Within DFT-r2SCAN, O vacancy with added F near the amorphous HfO2/amorphous SiO2 interface (2.0 Å deep in a-HfO2, measured from interface 1) (remark: one site in one model; the defect moves or rebonds away from this site; a lower structure may be missing; not checked against measurements) is found to have a F dissociation energy to interstitial F 4.7 Å into a-HfO2, E_F at the VBM of a-HfO2 of 1.86 eV and a F binding energy relative to interstitial F 4.7 Å into a-HfO2, positive if bound, E_F at midgap of a-HfO2 of 1.86 eV.